Calculated properties

Q: What does r2SCAN give for a free-standing 2D crystal of BN (Fmm2) (3-layer-thick film)?
A: The reciprocal of the direction-averaged inverse hole effective mass is 0.710 m_e.

Q: What does optB86b-vdW give for a (111)-oriented α-W surface (7.3 Å thick film)?
A: The work function is 4.5 eV.
In the lab, the (111) surface of W (Im-3m) shows a work function of 4.6 eV ((111) face, clean substrate before CO adsorption).

Q: What does r2SCAN give for a (100)-oriented NbO4W surface (P-421m) (9.9 Å thick film)?
A: The ionization energy is 5.2 eV.

Q: What does LDA give for the (11-20) surface of SrMg2N2 (P-3m1) (3.6 Å film)?
A: The E_vac − E_CBM is 2.9 eV.

Task: estimate the PBE0@PBE result for a (100)-oriented CaO4Sr surface (I422) (12.1 Å thick film).
Answer: calculated minimum vertical band gap 4.741 eV

Q: What does HSE06@PBE give for Al2AsSb (Pmn21)?
A: The calculated VBM–CBM gap is 1.5 eV.

Task: estimate the PBEsol result for the (111) surface of vacancy-ordered double perovskite Cs2SnCl6 (Fm-3m) (6.0 Å film).
Answer: ionization energy 6.8 eV

Task: estimate the PBE result for Al4Fe2LiNi4Zn (Pm).
Answer: average bond length from Zn to its 14 closest atoms 2.663 angstrom and average bond length from Li to its 14 closest atoms 2.656 angstrom